crystal; symmetry; theory; result
TaP3; Imm2; DFT-r2SCAN; "lightness in the CIE L*a*b* color space 70; a* (CIELAB colour) 2; colour coordinate b* -6; chroma C* 6"
La4AuPTe2; No. 10; r²SCAN+rVV10; "EF-referenced center of mass of the occupied P 3p partial DOS -2.49 eV; number of 5s electrons per tellurium atom in filled states 1.6; EF-referenced center of mass of the occupied Te 5s partial DOS -11.80 eV; number of 5p electrons per tellurium atom in filled states 4.4; EF-referenced center of mass of the occupied Te 5p partial DOS -3.50 eV"
Sc4Ag3Ga; R-3m; DFT-r2SCAN; "ħω_p (intraband, unscreened) 4.53 eV; minimum Drude plasma frequency over polarization directions 4.40 eV; lowest-energy plasmon 11.88 eV; absorptance averaged over the solar spectrum in the opaque limit 47 %; visible transmittance T_vis at a film thickness of 10 nm 38 %; spectral width of the hyperbolic regime 0.00 eV"
CeNp5P6; No. 12; DFT-r2SCAN; formation energy per atom -1.6 eV/atom